{"formula": "rhombohedral perovskite potassium niobate", "case": "+3% uniaxial strain along [11-20]", "xc": "GGA-PBEsol", "energy relative to the unstrained cell [meV/atom]": 4.904, "uniaxial stress, positive in tension [GPa]": 4.722}
{"formula": "yttrium pyrogermanate", "sg": "C2/m, no. 12", "case": "-1% biaxial strain in the (001) plane", "xc": "LDA", "energy relative to the unstrained cell [meV/atom]": 1.590, "mean in-plane stress, positive in tension [GPa]": -1.902}
{"formula": "RhAl3S6", "sg": "R-3, no. 148", "case": "-0.8% uniaxial strain along [0001]", "xc": "r²SCAN", "energy relative to the unstrained cell [meV/atom]": 0.387, "uniaxial stress, positive in tension [GPa]": -0.877}
{"formula": "AgCuGa2O4", "sg": "P-6m2, no. 187", "case": "-1.2% biaxial strain in the (0001) plane", "xc": "GGA-PBEsol", "energy relative to the unstrained cell [meV/atom]": 3.111, "mean in-plane stress, positive in tension [GPa]": -3.726}
{"formula": "MnCo2Ge", "sg": "Fm-3m, no. 225", "case": "-4.5% biaxial strain in the (001) plane, other dimensions held", "xc": "PET-OMat-S (machine-learned potential)", "energy relative to the unstrained cell [meV/atom]": 71.35, "mean in-plane stress, positive in tension [GPa]": -23.54}
{"formula": "MgHg6Se5Te2", "sg": "R3m, no. 160", "case": "-0.8% biaxial strain in the (0001) plane", "xc": "PET-OMAD-S+D3(BJ) (machine-learned potential)", "energy relative to the unstrained cell [meV/atom]": 0.827, "mean in-plane stress, positive in tension [GPa]": -0.587}
{"formula": "β-tin telluride", "case": "+2% biaxial strain in the (111) plane", "xc": "LDA", "energy relative to the unstrained cell [meV/atom]": 5.664, "mean in-plane stress, positive in tension [GPa]": 1.460}
{"formula": "RhSn2", "sg": "I4/mcm, no. 140", "case": "+2% biaxial strain in the (001) plane", "xc": "r²SCAN+D3(BJ)", "remark": "doubtful", "energy relative to the unstrained cell [meV/atom]": 11.62}
{"formula": "K4SeSO6", "sg": "P3m1, no. 156", "case": "-3% biaxial strain in the (0001) plane, other dimensions held", "xc": "r²SCAN+D3(BJ)", "energy relative to the unstrained cell [meV/atom]": 9.854, "mean in-plane stress, positive in tension [GPa]": -3.162}
{"formula": "Ac2Lu2Te5S", "sg": "Cm", "case": "-2.4% biaxial strain in the (010) plane, other dimensions held", "xc": "GGA-PBEsol", "energy relative to the unstrained cell [meV/atom]": 14.53, "mean in-plane stress, positive in tension [GPa]": -3.274}
{"formula": "ScAuAg", "sg": "I4mm, no. 107", "case": "-1% uniaxial strain along [110]", "xc": "PET-MAD-S 1.6 (machine-learned potential)", "energy relative to the unstrained cell [meV/atom]": 0.928, "uniaxial stress, positive in tension [GPa]": -1.610}
{"formula": "MnRuNiAl", "sg": "F-43m, no. 216", "case": "+2.25% uniaxial strain along [001], other dimensions held", "xc": "SevenNet-0 (machine-learned potential)", "energy relative to the unstrained cell [meV/atom]": 4.360, "uniaxial stress, positive in tension [GPa]": 4.881}
{"formula": "RbKSb2S4", "sg": "C2, no. 5", "case": "+0.8% biaxial strain in the (001) plane", "xc": "r²SCAN", "energy relative to the unstrained cell [meV/atom]": 0.382, "mean in-plane stress, positive in tension [GPa]": 0.238}
{"formula": "KRbTl2O2", "sg": "Cm, no. 8", "case": "-2.4% biaxial strain in the (010) plane", "xc": "PBEsol+D3", "energy relative to the unstrained cell [meV/atom]": 4.491, "mean in-plane stress, positive in tension [GPa]": -1.306}
{"formula": "HgTl2PbCl4", "sg": "C2/m", "case": "-3% biaxial strain in the (100) plane", "xc": "SevenNet-l3i5 (machine-learned potential)", "energy relative to the unstrained cell [meV/atom]": 2.787, "mean in-plane stress, positive in tension [GPa]": -0.461}
{"formula": "orthorhombic CsPbBr3", "sg": "Pnma", "case": "+1.2% uniaxial strain along [100]", "xc": "PET-OMAD-S+D3(BJ) (machine-learned potential)", "energy relative to the unstrained cell [meV/atom]": 0.238, "uniaxial stress, positive in tension [GPa]": 0.185}
{"formula": "BeZnS2", "sg": "R3m, no. 160", "case": "+1.6% biaxial strain in the (0001) plane, other dimensions held", "xc": "MS2", "energy relative to the unstrained cell [meV/atom]": 5.007, "mean in-plane stress, positive in tension [GPa]": 3.208}
{"formula": "SnGeSSe", "sg": "R3m", "case": "+1.5% biaxial strain in the (0001) plane", "xc": "r²SCAN", "energy relative to the unstrained cell [meV/atom]": 2.291, "mean in-plane stress, positive in tension [GPa]": 1.036}
{"formula": "zirconium trisulfide", "sg": "P2_1/m, no. 11", "case": "+0.75% uniaxial strain along [100]", "xc": "MACE-MPA-0+D3(BJ) (machine-learned potential)", "energy relative to the unstrained cell [meV/atom]": 0.394, "uniaxial stress, positive in tension [GPa]": 0.801}
{"formula": "2H-aluminum nitride", "case": "-2.25% biaxial strain in the (11-20) plane, other dimensions held", "xc": "revTPSS", "energy relative to the unstrained cell [meV/atom]": 16.48, "mean in-plane stress, positive in tension [GPa]": -11.46}
{"formula": "PbCdBr2I2", "sg": "C2/m, no. 12", "case": "+1.12% shear strain between [010] and [001]", "xc": "LDA", "energy relative to the unstrained cell [meV/atom]": 0.163, "shear stress [GPa]": 0.139}
{"formula": "moganite (silica)", "sg": "C2/c, no. 15", "case": "-1.5% biaxial strain in the (100) plane", "xc": "PET-OMat-S (machine-learned potential)", "energy relative to the unstrained cell [meV/atom]": 0.877, "mean in-plane stress, positive in tension [GPa]": -0.765}
{"formula": "Ca2Ti2SnSiO10", "sg": "C2, no. 5", "case": "+2.25% biaxial strain in the (010) plane", "xc": "rigid-ion Morse (force field)", "energy relative to the unstrained cell [meV/atom]": 6.271, "mean in-plane stress, positive in tension [GPa]": 3.302}
{"formula": "AgCuIn2Te4", "sg": "I-42m", "case": "+1% biaxial strain in the (001) plane", "xc": "PET-OMat-S (machine-learned potential)", "energy relative to the unstrained cell [meV/atom]": 0.883, "mean in-plane stress, positive in tension [GPa]": 0.427}